First-principles data

crystal, symmetry, case, theory, calculated smallest valence-to-conduction band gap at the same k-point [eV]
Y4SiO8, "C2/m, #12", under an applied pressure of 1.5 GPa, HSE06@PBE, 5.325
Li2MgBeN2, "R3m, #160", -, PBEsol+SOC, 2.945